DFT results

* surface reaction CH3NH2_ads → CH3_ads + NH2_ads over Ru(0001): RPBE//rev-vdW-DF2 activation energy (E_a) relative to the adsorbed reactant state 2.17 eV, transition-state energy relative to the gas-phase reactant 1.54 eV